Computed values

Within GGA-PBEsol, the (11$\bar{2}$0) facet of NaMoSO in #160 (film thickness 7.6 Å) (remark: doubtful: the cells may differ in a second way, such as a distortion that only some of them made, so their differences needn't come from the stated change) is found to have a γ$_{surf}$ of 0.23 J m-2.
The (001) facet of Sr in #229 (film thickness 11.7 Å) was studied in r2SCAN+rVV10 (remark: doubtful: it includes the strain energy of another functional's geometry), where its γ$_{surf}$ equals 0.43 J m-2.
Within GGA-PBE, the (110) facet of InSb (film thickness 13.9 Å) is found to have a γ$_{surf}$ of 0.38 J m-2.
The (110) facet of Hf$_{2}$TiC$_{3}$ in #139 (film thickness 9.0 Å) was studied in GGA-PBEsol, where its γ$_{surf}$ equals 1.87 J m-2.
The (11$\bar{2}$0) facet of Ni$_{2}$AsI in #187 (film thickness 3.7 Å) was studied in GGA-PBEsol (remark: doubtful: it includes the strain energy of another functional's geometry), where its γ$_{surf}$ equals 0.30 J m-2.
Within GGA-PBEsol, the (11$\bar{2}$0) facet of Ga$_{2}$CO in #160 (film thickness 9.9 Å) is found to have a γ$_{surf}$ of 1.25 J m-2.
Within GGA-PBE, the (001) surface of HfTiSi in Cmcm (6.4 Å film) (remark: doubtful: it includes the strain energy of another functional's geometry) is found to have a γ$_{surf}$ of 1.51 J m-2.
Within GGA-PBEsol, the (100) facet of anti-rutile Ti$_{2}$N (film thickness 4.9 Å) is found to have a γ$_{surf}$ of 2.93 J m-2.
The (11$\bar{2}$0) facet of Mg$_{2}$ZnO$_{3}$ in #164 (film thickness 9.0 Å) was studied in PBE+D3 (remark: doubtful: it includes the strain energy of another functional's geometry), where its γ$_{surf}$ equals 2.33 J m-2.
Within PBE+D4, the (100) surface of LiAg3 in I4/mmm (7.9 Å film) (remark: doubtful: it includes the strain energy of another functional's geometry) is found to have a γ$_{surf}$ of 1.24 J m-2.
The (11-20) surface of GaBP2 in P3m1 (3.5 Å film) was studied in GGA-PBEsol, where its γ$_{surf}$ equals 0.55 J m-2.
Within r2SCAN meta-GGA, the (110) facet of W$_{6}$C$_{5}$ in #12 (film thickness 13.1 Å) (remark: doubtful: it includes the strain energy of another functional's geometry) is found to have a γ$_{surf}$ of 2.22 J m-2.
The (10$\bar{1}$0) facet of Ti in #191 (film thickness 16.7 Å) was studied in PET-OMat-S (machine-learned potential), where its γ$_{surf}$ equals 1.96 J m-2. As measured, Ti (P63/mmc) has a mean surface energy of 1.7 J/m².
Within GGA-PBE, the (100) facet of ordered W$_{0.5}$Mo$_{0.5}$Si$_{2}$ in #12 (film thickness 7.9 Å) is found to have a γ$_{surf}$ of 2.35 J m-2.
The (11$\bar{2}$0) facet of ordered In$_{0.5}$Ga$_{0.5}$As in #156 (film thickness 4.1 Å) was studied in BLYP (remark: doubtful: it includes the strain energy of another functional's geometry), where its γ$_{surf}$ equals 0.22 J m-2.
The (100) facet of Cd$_{2}$HgTe$_{3}$ in #119 (film thickness 9.4 Å) was studied in WC (remark: doubtful: it includes the strain energy of another functional's geometry), where its γ$_{surf}$ equals 0.22 J m-2.
The (100) facet of HfNiSi$_{2}$ in #31 (film thickness 5.7 Å) was studied in GGA-PBEsol, where its γ$_{surf}$ equals 1.66 J m-2.
The (001) surface of La2SO6 in C2/c (7.9 Å film) was studied in MACE-MPA-0 (machine-learned potential), where its γ$_{surf}$ equals 0.87 J m-2.
Within optB88-vdW, the (110) facet of ZrSnS$_{4}$ in #74 (film thickness 7.7 Å) (remark: doubtful: it includes the strain energy of another functional's geometry) is found to have a γ$_{surf}$ of 0.50 J m-2.
Within GGA-PBE, an ordered Hf0.5Ti0.5GaAs(1 0 0) slab in C2, #5 (8.9 Å thick) (remark: doubtful: it includes the strain energy of another functional's geometry) is found to have a γ$_{surf}$ of 1.17 J m-2.
The (10$\bar{1}$0) facet of AgPd$_{2}$AuSn$_{2}$ in #164 (film thickness 12.1 Å) was studied in SevenNet-0 (machine-learned potential) (remark: doubtful: the cells may differ in a second way, such as a distortion that only some of them made, so their differences needn't come from the stated change), where its γ$_{surf}$ equals 0.50 J m-2.
The (001) facet of bcc Fe in #229 (film thickness 5.7 Å) was studied in GGA-PBEsol (remark: doubtful: it includes the strain energy of another functional's geometry), where its γ$_{surf}$ equals 3.30 J m-2. As measured, Fe (Im-3m) has a mean surface energy of 2.1 J/m² (generally measured just below the melting point).
Within MACE-MPA-0 (machine-learned potential), the (111) facet of Pt (film thickness 11.5 Å) is found to have a γ$_{surf}$ of 1.67 J m-2. When Pt (Fm-3m) is measured, the mean surface energy is 2.28 J/m² (at the melting point).
Within MACE-MPA-0 (machine-learned potential), the (110) facet of SrSnP in #129 (film thickness 9.2 Å) is found to have a γ$_{surf}$ of 0.38 J m-2.
Within GGA-PBEsol, the (11$\bar{2}$0) facet of ordered AlAs$_{0.5}$Sb$_{0.5}$ in #160 (film thickness 8.5 Å) (remark: doubtful: it includes the strain energy of another functional's geometry) is found to have a γ$_{surf}$ of 0.67 J m-2.
Within WC, the (001) facet of rutile HfO$_{2}$ (film thickness 6.4 Å) (remark: doubtful: it includes the strain energy of another functional's geometry) is found to have a γ$_{surf}$ of 1.72 J m-2.
Within AM05, the (110) facet of V$_{5}$S$_{4}$ in #87 (film thickness 18.8 Å) (remark: doubtful: it includes the strain energy of another functional's geometry) is found to have a γ$_{surf}$ of 1.06 J m-2.
Within GGA-PBE, the (10$\bar{1}$0) facet of wurtzite GaP (film thickness 6.6 Å) (remark: doubtful: it includes the strain energy of another functional's geometry) is found to have a γ$_{surf}$ of 0.61 J m-2. In experiments on GaP (F-43m), the surface energy is 2 J/m² (single crystal, (111) face, indentation bend fracture).
The (001) facet of Fe$_{3}$Ni$_{2}$ in #12 (film thickness 16.5 Å) was studied in EAM (force field), where its γ$_{surf}$ equals 1.94 J m-2.
The (001) surface of HfZrO4 in P21/c (5.4 Å film) was studied in CHGNet 0.3.0 (machine-learned potential), where its γ$_{surf}$ equals 0.94 J m-2.
Within rev-vdW-DF2, the (001) facet of TaNb$_{2}$CN$_{2}$ in #71 (film thickness 4.7 Å) (remark: doubtful: it includes the strain energy of another functional's geometry) is found to have a γ$_{surf}$ of 2.17 J m-2.
Within r2SCAN+D4, the (0001) facet of LuAl$_{3}$ in #194 (film thickness 9.2 Å) (remark: doubtful: it includes the strain energy of another functional's geometry) is found to have a γ$_{surf}$ of 1.47 J m-2.